Relaxed structures from a DFT study of W on Si's site at the perfect screw dislocation in Si (Fd-3m)

They can include metastable forms and reference structures, such as a clean host or a free molecule. Learned potentials proposed many of the starting structures, and made any amorphous part.

The defect in the dipole's cell (Si575W), relaxed in r2SCAN:
576
Lattice="20.3435 -18.8596 1.9249 19.8426 18.8596 -1.9245 0 0 15.3992" pbc="T T T"
Si 28.904 9.806 -0.926
Si 13.285 8.966 -0.704
Si 26.669 9.065 -0.709
Si 13.28 6.61 -0.633
Si 15.505 9.771 -0.563
Si 24.415 13.01 -0.566
Si 17.768 5.875 -0.464
Si 24.45 5.924 -0.51
Si 19.978 9.04 -0.494
Si 22.2 9.845 -0.527
Si 15.505 12.129 -0.542
Si 22.192 12.204 -0.484
Si 17.722 12.936 -0.458
Si 19.987 6.683 -0.446
Si 17.795 3.521 -0.321
Si 17.699 15.293 -0.338
Si 19.91 16.107 -0.304
Si 19.84 18.46 -0.065
Si 15.737 0.363 -0.03
Si 39.045 0.39 -0.01
Si 13.572 -0.453 0.05
Si 5.592 0.443 0.081
Si 31.809 3.401 0.213
Si 34.299 3.535 0.326
Si 24.661 -3.498 0.385
Si 13.506 -2.811 0.364
Si 28.876 0.541 0.355
Si 5.48 2.787 0.357
Si 26.888 -2.686 0.526
Si 7.714 3.51 0.606
Si 11.309 -6.02 0.733
Si 11.321 -3.701 0.652
Si 7.711 5.885 0.699
Si 29.148 -6.658 0.822
Si 9.927 6.656 1.042
Si 30.015 6.737 0.962
Si 9.927 9.021 0.957
Si 30.012 9.077 0.978
Si 9.06 -6.692 1.058
Si 31.361 -5.874 1.147
Si 31.359 -3.485 1.238
Si 27.767 6.029 1.23
Si 12.162 9.773 1.17
Si 12.205 2.677 1.348
Si 14.413 5.843 1.338
Si 25.552 9.851 1.258
Si 25.548 12.216 1.311
Si 14.369 12.956 1.343
Si 6.765 -2.665 1.384
Si 33.566 -2.696 1.432
Si 27.656 3.709 1.381
Si 16.636 6.643 1.435
Si 23.329 6.707 1.422
Si 16.631 8.999 1.376
Si 23.324 9.065 1.383
Si 18.85 9.807 1.428
Si 4.546 -3.486 1.5
Si 14.427 3.485 1.489
Si 21.109 5.904 1.488
Si 18.841 12.163 1.461
Si 21.06 12.969 1.461
Si 10.287 -0.549 1.606
Si 18.921 2.735 1.636
Si 25.505 2.791 1.577
Si 21.133 3.547 1.618
Si 21.03 15.324 1.592
Si 33.45 -0.304 1.695
Si 25.529 0.43 1.836
Si 23.357 -0.382 1.912
Si 2.189 0.418 1.898
Si 12.406 0.354 1.885
Si 18.994 0.385 1.9
Si 35.699 0.408 1.864
Si 16.786 -0.43 1.953
Si 6.676 -0.339 2.027
Si 19.13 -16.118 2.172
Si 21.348 -15.306 2.198
Si 21.288 -3.537 2.204
Si 16.837 -2.782 2.186
Si 23.5 -2.723 2.246
Si 35.536 2.755 2.179
Si 21.343 -12.952 2.333
Si 19.096 -6.693 2.34
Si 21.314 -5.89 2.346
Si 14.623 -3.584 2.295
Si 4.351 3.573 2.282
Si 16.903 -12.197 2.393
Si 23.563 -12.149 2.406
Si 16.884 -9.844 2.437
Si 23.565 -9.791 2.438
Si 19.104 -9.048 2.386
Si 14.636 -5.938 2.429
Si 14.689 -12.983 2.501
Si 25.793 -6.626 2.505
Si 10.156 -2.771 2.519
Si 31.065 3.695 2.546
Si 25.786 -8.982 2.571
Si 12.42 -6.73 2.648
Si 28.045 -3.49 2.567
Si 12.414 -9.076 2.651
Si 28.029 -5.858 2.689
Si 8.812 2.868 2.653
Si 8.71 0.563 2.931
Si 28.808 0.59 2.864
Si 31.118 6 2.853
Si 11.061 5.85 3.035
Si 28.887 9.859 2.957
Si 32.506 -6.73 3.072
Si 7.939 -5.868 3.052
Si 13.28 8.999 3.143
Si 7.948 -3.498 3.161
Si 30.25 -2.754 3.189
Si 28.896 2.906 3.158
Si 11.062 3.484 3.18
Si 13.287 6.636 3.219
Si 26.651 6.741 3.2
Si 26.658 9.095 3.176
Si 15.504 9.792 3.271
Si 22.197 9.839 3.321
Si 15.494 12.154 3.28
Si 24.412 13 3.274
Si 34.692 -3.528 3.364
Si 17.763 5.866 3.383
Si 24.434 5.94 3.354
Si 19.982 6.677 3.401
Si 19.975 9.034 3.352
Si 22.19 12.197 3.362
Si 17.716 12.949 3.384
Si 36.916 -2.76 3.513
Si 3.397 -2.717 3.48
Si 15.568 2.699 3.472
Si 17.786 3.511 3.525
Si 24.422 3.586 3.496
Si 17.69 15.308 3.503
Si 19.904 16.113 3.544
Si 22.225 2.769 3.579
Si 36.867 -0.404 3.742
Si 26.773 -0.326 3.732
Si 3.239 -0.377 3.812
Si 15.61 0.357 3.829
Si 22.296 0.418 3.823
Si 32.479 0.425 3.778
Si 39.075 0.397 3.812
Si 19.831 18.464 3.806
Si 13.384 -0.456 3.933
Si 20.106 -0.401 3.853
Si 5.405 0.435 3.897
Si 22.481 -16.092 4.093
Si 17.955 -15.331 4.101
Si 17.957 -3.564 4.126
Si 20.168 -2.752 4.1
Si 30.396 -0.541 4.126
Si 24.643 -3.484 4.234
Si 13.494 -2.8 4.214
Si 5.467 2.793 4.206
Si 34.494 3.511 4.223
Si 18.013 -12.979 4.288
Si 24.685 -12.933 4.333
Si 20.232 -12.178 4.273
Si 20.223 -9.82 4.312
Si 22.445 -9.017 4.349
Si 15.762 -6.713 4.342
Si 22.442 -6.657 4.296
Si 17.98 -5.917 4.26
Si 26.862 -2.659 4.347
Si 32.26 2.746 4.3
Si 15.764 -9.066 4.378
Si 24.664 -5.848 4.387
Si 13.535 -12.2 4.469
Si 26.909 -12.151 4.502
Si 13.544 -9.856 4.531
Si 26.911 -9.796 4.512
Si 11.26 -3.519 4.469
Si 7.653 3.683 4.492
Si 11.267 -5.891 4.574
Si 7.668 6.001 4.564
Si 29.148 -6.686 4.675
Si 29.14 -9.045 4.753
Si 29.995 6.736 4.819
Si 9.93 9.02 4.808
Si 30.01 9.079 4.839
Si 9.047 -6.645 4.934
Si 9.921 6.663 4.887
Si 31.4 -6.017 4.987
Si 31.415 -3.696 5.045
Si 12.161 9.767 5.045
Si 27.789 5.921 5.083
Si 25.53 9.884 5.119
Si 6.775 -2.698 5.207
Si 12.216 2.65 5.227
Si 27.781 3.549 5.171
Si 14.413 5.834 5.186
Si 16.63 9.001 5.214
Si 23.313 9.073 5.24
Si 25.53 12.236 5.172
Si 14.386 12.907 5.206
Si 4.552 -3.502 5.338
Si 33.592 -2.784 5.313
Si 14.438 3.471 5.345
Si 21.098 5.91 5.342
Si 16.637 6.641 5.281
Si 23.315 6.716 5.282
Si 18.853 9.808 5.274
Si 18.843 12.167 5.303
Si 21.065 12.973 5.308
Si 25.563 2.796 5.409
Si 21.038 15.331 5.436
Si 8.689 0.531 5.454
Si 18.904 2.738 5.491
Si 21.11 3.555 5.48
Si 33.657 -0.418 5.6
Si 6.569 -0.373 5.733
Si 18.974 0.386 5.729
Si 25.666 0.447 5.66
Si 35.827 0.374 5.732
Si 16.783 -0.432 5.758
Si 23.45 -0.371 5.759
Si 2.194 0.415 5.795
Si 12.304 0.325 5.88
Si 19.119 -16.114 5.988
Si 21.346 -15.313 6.03
Si 16.83 -2.781 6.028
Si 14.619 -3.587 6.141
Si 21.29 -3.53 6.059
Si 23.504 -2.715 6.104
Si 35.66 2.711 6.073
Si 4.344 3.568 6.133
Si 21.354 -12.958 6.183
Si 16.882 -12.203 6.235
Si 19.102 -9.047 6.238
Si 19.096 -6.691 6.194
Si 21.315 -5.886 6.198
Si 14.658 -12.995 6.343
Si 23.573 -12.158 6.257
Si 16.88 -9.847 6.287
Si 23.565 -9.802 6.287
Si 25.786 -6.657 6.348
Si 14.636 -5.939 6.272
Si 25.791 -9.02 6.415
Si 28.008 -3.508 6.382
Si 8.817 2.754 6.36
Si 31.114 3.497 6.407
Si 12.408 -9.067 6.478
Si 12.411 -6.715 6.454
Si 28.01 -5.874 6.528
Si 10.166 -2.879 6.517
Si 30.369 -0.58 6.63
Si 31.138 5.861 6.63
Si 10.268 -0.573 6.787
Si 28.89 9.837 6.818
Si 7.918 -5.853 6.928
Si 30.256 -2.89 6.887
Si 11.042 5.844 6.879
Si 32.509 -6.742 6.965
Si 11.027 3.477 7.003
Si 26.65 6.742 7.009
Si 13.285 8.962 6.992
Si 26.656 9.089 7.002
Si 7.916 -3.49 7.05
Si 28.911 2.785 7.082
Si 13.28 6.607 7.066
Si 15.509 9.76 7.124
Si 15.512 12.113 7.134
Si 24.413 13.012 7.142
Si 34.719 -3.601 7.223
Si 17.768 5.881 7.239
Si 24.439 5.935 7.198
Si 19.976 9.042 7.208
Si 22.199 9.847 7.181
Si 22.189 12.206 7.219
Si 17.724 12.932 7.237
Si 3.414 -2.72 7.323
Si 15.584 2.708 7.337
Si 24.447 3.579 7.329
Si 19.989 6.685 7.262
Si 36.923 -2.783 7.377
Si 22.238 2.77 7.417
Si 17.795 3.526 7.388
Si 17.704 15.289 7.357
Si 19.914 16.105 7.393
Si 32.41 0.322 7.493
Si 36.88 -0.433 7.64
Si 22.283 0.416 7.637
Si 19.841 18.456 7.641
Si 3.365 -0.376 7.674
Si 20.08 -0.402 7.686
Si 26.652 -0.373 7.686
Si 15.74 0.366 7.673
Si 39.065 0.387 7.685
Si 13.574 -0.449 7.753
Si 5.593 0.435 7.782
Si 22.47 -16.091 7.945
Si 20.157 -2.753 7.948
Si 28.768 0.548 7.921
Si 18.028 -15.334 7.966
Si 17.946 -3.563 7.975
Si 18.011 -12.981 8.129
Si 20.229 -12.18 8.114
Si 22.437 -6.666 8.145
Si 17.969 -5.919 8.11
Si 24.64 -3.509 8.082
Si 13.508 -2.808 8.068
Si 5.474 2.781 8.055
Si 34.523 3.468 8.065
Si 24.686 -12.936 8.194
Si 20.223 -9.824 8.159
Si 15.754 -9.078 8.229
Si 22.443 -9.022 8.197
Si 15.749 -6.722 8.194
Si 24.659 -5.867 8.232
Si 26.858 -2.701 8.209
Si 32.309 2.638 8.172
Si 13.525 -12.222 8.316
Si 7.709 3.505 8.305
Si 26.902 -12.136 8.401
Si 13.526 -9.859 8.375
Si 26.905 -9.787 8.389
Si 11.309 -6.013 8.443
Si 11.322 -3.696 8.358
Si 7.707 5.879 8.399
Si 29.141 -6.686 8.517
Si 29.141 -9.047 8.604
Si 30.037 6.642 8.649
Si 9.923 6.647 8.743
Si 9.923 9.01 8.659
Si 30.035 9.008 8.678
Si 9.056 -6.669 8.787
Si 31.363 -5.935 8.842
Si 31.365 -3.573 8.902
Si 27.774 6.005 8.911
Si 12.16 9.751 8.875
Si 12.202 2.679 9.05
Si 27.763 3.688 8.974
Si 14.411 5.845 9.041
Si 25.555 9.853 8.976
Si 25.547 12.217 9.021
Si 14.392 12.872 9.045
Si 33.599 -2.851 9.146
Si 6.766 -2.671 9.096
Si 16.634 6.647 9.137
Si 23.34 6.708 9.139
Si 16.627 9.003 9.077
Si 23.327 9.066 9.093
Si 18.848 9.807 9.13
Si 4.542 -3.485 9.204
Si 25.579 2.794 9.248
Si 14.424 3.487 9.193
Si 21.117 5.905 9.198
Si 18.838 12.162 9.162
Si 21.056 12.969 9.165
Si 10.286 -0.547 9.31
Si 18.928 2.738 9.348
Si 21.144 3.549 9.337
Si 21.026 15.323 9.296
Si 33.518 -0.52 9.387
Si 25.501 0.433 9.532
Si 23.337 -0.383 9.614
Si 2.189 0.415 9.602
Si 12.406 0.355 9.587
Si 18.995 0.387 9.61
Si 35.714 0.35 9.565
Si 16.787 -0.43 9.658
Si 6.674 -0.343 9.733
Si 19.149 -16.122 9.861
Si 21.36 -15.308 9.892
Si 21.281 -3.542 9.905
Si 16.836 -2.784 9.889
Si 23.492 -2.725 9.946
Si 35.653 2.695 9.938
Si 21.341 -12.954 10.034
Si 19.09 -6.702 10.041
Si 21.308 -5.896 10.047
Si 14.623 -3.589 9.997
Si 4.348 3.57 9.983
Si 16.881 -12.222 10.082
Si 23.56 -12.154 10.107
Si 16.876 -9.864 10.135
Si 23.561 -9.797 10.138
Si 19.097 -9.059 10.086
Si 14.635 -5.945 10.132
Si 14.659 -13.03 10.182
Si 25.782 -6.642 10.202
Si 28.02 -3.524 10.242
Si 10.154 -2.77 10.225
Si 25.78 -8.995 10.27
Si 31.211 3.404 10.276
Si 12.419 -9.095 10.354
Si 12.421 -6.745 10.351
Si 28.018 -5.886 10.38
Si 28.786 0.558 10.406
Si 8.807 2.868 10.354
Si 31.184 5.773 10.492
Si 8.708 0.563 10.635
Si 11.058 5.849 10.738
Si 28.933 9.763 10.685
Si 32.509 -6.76 10.778
Si 7.944 -5.879 10.783
Si 30.239 -2.847 10.825
Si 28.955 2.845 10.784
Si 7.95 -3.504 10.879
Si 11.057 3.483 10.881
Si 13.283 6.634 10.924
Si 26.7 6.712 10.907
Si 13.277 8.996 10.853
Si 26.68 9.067 10.878
Si 15.505 9.779 10.987
Si 22.195 9.839 11.025
Si 15.498 12.135 11.006
Si 24.41 13 10.979
Si 34.739 -3.647 11.057
Si 17.76 5.87 11.086
Si 24.471 5.928 11.062
Si 19.981 6.678 11.105
Si 19.973 9.034 11.055
Si 22.188 12.197 11.066
Si 17.717 12.939 11.093
Si 36.928 -2.79 11.22
Si 3.393 -2.717 11.184
Si 15.566 2.698 11.174
Si 17.783 3.513 11.228
Si 24.502 3.573 11.192
Si 17.692 15.296 11.215
Si 22.278 2.767 11.284
Si 19.903 16.109 11.252
Si 26.783 -0.344 11.389
Si 32.537 0.235 11.402
Si 3.236 -0.377 11.518
Si 36.859 -0.434 11.461
Si 15.608 0.355 11.531
Si 22.31 0.416 11.538
Si 39.068 0.383 11.522
Si 19.824 18.46 11.516
Si 30.375 -0.614 11.604
Si 13.382 -0.461 11.634
Si 20.115 -0.401 11.562
Si 5.403 0.436 11.601
Si 22.478 -16.096 11.798
Si 18.023 -15.351 11.822
Si 17.957 -3.571 11.828
Si 20.17 -2.754 11.803
Si 24.643 -3.49 11.929
Si 13.492 -2.806 11.915
Si 5.465 2.794 11.909
Si 34.497 3.436 11.923
Si 17.998 -12.995 11.987
Si 24.682 -12.936 12.034
Si 20.22 -12.184 11.971
Si 20.219 -9.826 12.012
Si 22.442 -9.021 12.049
Si 15.758 -6.732 12.043
Si 22.44 -6.661 11.996
Si 17.976 -5.927 11.961
Si 26.865 -2.669 12.029
Si 15.758 -9.091 12.079
Si 24.663 -5.852 12.084
Si 32.329 2.488 12.1
Si 13.545 -12.261 12.167
Si 26.905 -12.156 12.203
Si 13.542 -9.904 12.228
Si 26.906 -9.802 12.212
Si 11.259 -3.53 12.169
Si 7.651 3.684 12.194
Si 11.269 -5.906 12.274
Si 7.667 6.003 12.265
Si 29.14 -6.697 12.372
Si 29.135 -9.053 12.454
Si 9.928 9.024 12.512
Si 9.07 -6.71 12.646
Si 30.137 6.47 12.593
Si 9.92 6.666 12.59
Si 30.072 8.896 12.557
Si 31.391 -6.039 12.688
Si 31.411 -3.721 12.721
Si 27.855 5.875 12.787
Si 12.157 9.777 12.753
Si 25.54 9.868 12.813
Si 6.772 -2.694 12.91
Si 12.213 2.648 12.926
Si 27.906 3.51 12.857
Si 14.41 5.832 12.888
Si 16.628 9 12.928
Si 23.32 9.065 12.936
Si 25.536 12.223 12.867
Si 14.382 12.907 12.932
Si 4.55 -3.502 13.042
Si 33.63 -2.931 12.983
Si 14.433 3.469 13.044
Si 21.106 5.906 13.039
Si 16.633 6.641 12.986
Si 23.327 6.708 12.975
Si 18.851 9.806 12.978
Si 18.843 12.164 13.01
Si 21.064 12.973 13.011
Si 25.652 2.773 13.12
Si 21.038 15.33 13.14
Si 8.689 0.532 13.155
Si 18.913 2.735 13.184
Si 21.126 3.551 13.169
Si 33.657 -0.614 13.251
Si 6.569 -0.37 13.436
Si 35.778 0.35 13.441
Si 18.975 0.383 13.43
Si 25.734 0.431 13.36
Si 16.784 -0.436 13.458
Si 23.493 -0.373 13.463
Si 2.189 0.416 13.5
Si 12.301 0.324 13.579
Si 19.135 -16.128 13.724
Si 21.354 -15.318 13.748
Si 16.828 -2.787 13.727
Si 14.616 -3.598 13.84
Si 21.299 -3.531 13.76
Si 23.519 -2.717 13.805
Si 35.597 2.701 13.818
Si 4.348 3.574 13.839
Si 21.348 -12.961 13.883
Si 16.863 -12.232 13.941
Si 19.095 -9.058 13.938
Si 19.094 -6.699 13.895
Si 21.316 -5.889 13.898
Si 23.569 -12.157 13.957
Si 16.873 -9.869 13.989
Si 23.566 -9.799 13.987
Si 25.79 -6.648 14.048
Si 14.632 -5.954 13.971
Si 14.641 -13.054 14.058
Si 25.794 -9.014 14.115
Si 12.408 -6.741 14.15
Si 28.012 -3.489 14.076
Si 30.208 -0.605 14.098
W 30.795 1.765 14.057
Si 8.819 2.755 14.06
Si 12.414 -9.101 14.173
Si 28.018 -5.861 14.227
Si 10.165 -2.883 14.212
Si 10.266 -0.577 14.484
Si 7.924 -5.866 14.612
Si 30.281 -2.878 14.572
Si 31.254 5.68 14.579
Si 11.042 5.845 14.58
Si 32.501 -6.727 14.679
Si 7.918 -3.499 14.741
Si 11.028 3.478 14.702
Si 26.669 6.713 14.696
Si 34.711 -3.599 14.96
Si 3.413 -2.718 15.024
Si 32.468 0.379 15.023
Si 15.583 2.705 15.03
Si 28.816 2.812 14.967
Si 24.465 3.569 15.01
Si 36.918 -2.783 15.084
Si 22.25 2.764 15.104
Si 36.853 -0.432 15.344
Si 22.304 0.411 15.332
Si 3.367 -0.374 15.374
Si 20.093 -0.403 15.382
Si 26.74 -0.352 15.403
Si 20.162 -2.753 15.646
Si 22.475 -16.09 15.659
Si 17.987 -15.355 15.687
Si 17.949 -3.563 15.673
Si 18.001 -12.995 15.835
Si 20.222 -12.186 15.815
Si 22.442 -6.662 15.845
Si 17.971 -5.918 15.809
Si 24.688 -12.929 15.893
Si 20.221 -9.828 15.859
Si 15.758 -9.078 15.93
Si 22.443 -9.021 15.896
Si 15.751 -6.722 15.893
Si 24.667 -5.859 15.933
Si 13.537 -12.215 16.042
Si 26.904 -12.127 16.1
Si 13.53 -9.856 16.077
Si 26.911 -9.774 16.09
Si 29.147 -9.026 16.305
